[DFT-HSE06] Ge4Se3S (P-1), silicon incorporated on the selenium sublattice, ordered-alloy cell, site 2i, Ge coordination number 3, mean interatomic distance to these Ge atoms 2.57 Å: closest silicon–germanium distance, charge state +4 = 2.44 angstrom, Si displacement from the ideal lattice site, charge state +4 = 2.05 angstrom, closest silicon–selenium distance, charge state +2 = 2.42 angstrom, Si displacement from the ideal lattice site, charge state +2 = 0.98 angstrom, closest silicon–germanium distance, charge state 0 = 2.46 angstrom, Si displacement from the ideal lattice site, charge state 0 = 0.19 angstrom